DFT results

In_Al near the a-Al2O3/bixbyite In2O3(001) interface (5.7 Å into the amorphous Al2O3 from interface 1, at a site bonded to 6 O) was studied in hybrid DFT (HSE06) (remark: one site in one model), where its net spin magnetic moment in charge state 0 equals 0.00 μB, its d(In–O), shortest bond of the In atom, q = 0 equals 1.955 angstrom and its IAO partial charge on In (charge state 0) equals 1.29 e.

A Br atom (bonded to 2 In of the surface) of reacted HBr (split into Br (on In) and H (on O)) on bare (111) slab of bixbyite-phase In2O3 (coverage 0.56 per nm²) was studied in HSE06 ΔSCF on r2SCAN+rVV10 geometries (remark: not checked against measurements; other products may be lower), where its ΔBE(Br 3d5/2) vs. Br bonded to H in HBr(g) equals -3.34 eV.

Nb on Zr's site next to a vacancy of O in monoclinic ZrO2 (space group P21/c) (charge +2, spin 1/2, on the O site with 3 Zr at a mean 2.09 Å, about C1 symmetry, nucleus: Zr with 6 O at 2.04 to 2.24 Å, 3.57 Å from the atom with the most spin) was studied in hybrid DFT (HSE06) (remark: not checked against measurements), where its ⁹¹Zr quadrupole coupling constant C_Q equals -49.7 MHz and its asymmetry parameter of the electric-field-gradient (EFG) tensor equals 0.86.

Within rev-vdW-DF2//r2SCAN+rVV10, the reaction O-H* + Ta(OEt)5 → O-Ta(OEt)4* + EtOH (first ligand exchange) on SiO2(101) (α-cristobalite, 4.9 single silanols/nm²) (1.63 nm² cell) (remark: r2SCAN+rVV10 missed its lab check on barriers; the path ends above the lowest product, and the step's own rise may be far lower) is found to have an overall energy barrier including desorption (largest rise from any state to a subsequent one) of 1.08 eV.

Ta at the Hf position complexed with Ba at the Hf position (TaHf–BaHf) in monoclinic hafnia (charge 0, spin 1/2, about C1 symmetry, nucleus: Hf with 7 O at 1.97 to 2.45 Å, 2.27 Å from the atom with the most spin) was studied in hybrid DFT (HSE06) (remark: this charge is never the stable one), where its N↑ − N↓ in the atom's Voronoi cell equals -0.013 electrons, its net s-electron spin within the atom's projector augmented-wave sphere equals -0.001 electrons, its PAW-sphere p spin population of the atom equals -0.001 electrons and its N_d↑ − N_d↓ in the atom's PAW sphere equals -0.012 electrons.

Within DFT (r2SCAN), an unsupported Ø 0.59 nm nanowire with [001] axial orientation, made of ditungsten nitride (space group I41/amd) (18 atoms per repeat, as W12N6) (remark: magnetic here, unlike the bulk, perhaps spuriously; functionals differ widely on its moments; another spin state competes) is found to have a Fermi-level density of states D(E_F) after broadening (E_F lying in the energy gap) of 0.0483 states/(eV atom).

Within PBEsol on HSE06 geometries, Y at the Al position complexed with Ga at the Al position (YAl–GaAl) in corundum (aluminum oxide) (charge +1, spin 1/2, about C1 symmetry, nucleus: Al with 6 O at 1.80 to 2.02 Å, 2.0 Å from the atom with the most spin) (remark: the isotropic part lacks core polarization) is found to have a ²⁷Al isotropic hyperfine coupling constant of -10.1 MHz and a ²⁷Al dipolar hyperfine coupling b (A_∥ = a_iso + 2b) of 0.47 MHz.

Within HSE06 on r2SCAN geometries, one extra Cd atom in porous carbon-doped silicon oxide (SiCOH) with two methyl groups for each three Si (charge 0, mean over cells) (remark: not checked against measurements; the glass is a bond-switching model) is found to have an effective migration barrier over 10 Å, measured from the lowest site of 0.04 eV.

Within harmonic transition-state theory on RPBE//rev-vdW-DF2, the reaction Co(iPr-dad)* → Co* + iPr-dad* on Co/Si-terminated CoSi2(110) (iPr-dad: 1,4-diisopropyl-1,4-diazabutadiene) (remark: no saddle was found on the path) is found to have a log10 of the rate constant of the forward reaction in s⁻¹ at 200 °C of 10.8, a log10 of the rate constant of the forward reaction in s⁻¹ at 300 °C of 11.3, a log10 of the rate constant of the forward reaction in s⁻¹ at 400 °C of 11.7 and a log10 of the reverse rate constant in s⁻¹ at 300 °C, per site at unit coverages of 9.8.

a Ge dangling bond (backed by three Ge) near the interface of SiO2 on Ge(001) (0.7 Å into the Ge from interface 1, total charge 0, reaction: Ge• + HCl → Ge-Cl + H) was studied in HISS (remark: one path at one site in one model; an end point may not be fully relaxed; not checked against measurements), where its asymptotic reaction energy (separated reactants to separated products) equals 1.46 eV.

an N vacancy near the interface of pseudomorphic Al0.5Ga0.5N on GaN(0001) (0.9 Å into the GaN from interface 2, the N face, (000-1), of GaN against Al0.5Ga0.5N, at a site bonded to 1 Al + 3 Ga) was studied in DFT (r2SCAN) (remark: one site in one model; a metastable level in HSE06; the same calculation in HSE06 missed its lab check), where its thermodynamic charge-state transition energy (+3/+2) from the valence band top of GaN equals 0.05 eV.

Within HSE06 on r2SCAN geometries, a Zn atom (bonded to 4 O; 2.43 Å from the defect) at interstitial H (charge -1; as a hydroxyl; nearest metals Zn at 2.4 Å, In at 2.7 Å, In at 2.8 Å, In at 2.8 Å and Ga at 3.4 Å) in amorphous 4:2:3 indium-gallium-zinc oxide (remark: such values missed their lab check; a learned potential made the glass; it may ionize in a larger cell; metals trap two of the electrons, and in HSE06 such forms are almost never as stable as charge +1; includes a lasting rearrangement of the glass) is found to have a ⁶⁷Zn quadrupole coupling constant (C_Q) of 23.9 MHz.

Within PBEsol on r2SCAN geometries, a single interstitial Pd atom in a-Ni50Zr50 (relaxed from the largest voids, mean over sites) (remark: the same calculation in r2SCAN missed its lab check; a learned potential made the glass; single hops understate the barrier to diffusion) is found to have a lowest hopping barrier (single jump) of 0.94 eV.

Within r2SCAN+rVV10//rev-vdW-DF2, the CH3CHNCH3* → CH3CNCH3* + H* step on the (001) face of Al/Cu-terminated η2-CuAl, indexed with b < c < a (remark: the same calculation in rev-vdW-DF2 missed its lab check) is found to have an E_a from the adsorbed reactant of 0.49 eV and a transition-state energy referenced to the vapor-phase reactant of -1.31 eV.

Within PBEsol on r2SCAN geometries, a primary knock-on nitrogen atom in boron nitride (hexagonal BN structure, bonded to 3 B, 192-atom cell at 0 K, at r2SCAN+rVV10's lattice, kicked about 3° off [0001], 88° from pointing at a bonded neighbour, on a line that passes 0.2 Å from the B atom 3.2 Å ahead, one trajectory after a recoil of 32.6 eV) (remark: not checked against measurements) is found to have a highest potential energy of any trajectory frame, referenced to the ideal crystal of 22.81 eV.

Within HSE06 on r2SCAN geometries, an O atom (bonded to 3 Ga; 3.22 Å from the defect) at an O vacancy holding one H (charge -1; as H on metal; the missing O was bonded to 2 Ga and 1 Zn; nearest metals Ga at 1.4 Å, Ga at 1.8 Å, Zn at 2.8 Å, Ga at 3.2 Å and Ga at 3.3 Å) in amorphous ternary oxide containing gallium and zinc in a mole ratio of 5 to 1 (remark: such values missed their lab check; a learned potential made the glass; metals trap two of the electrons) is found to have a ¹⁷O NMR quadrupolar coupling parameter C_Q of -3.54 MHz.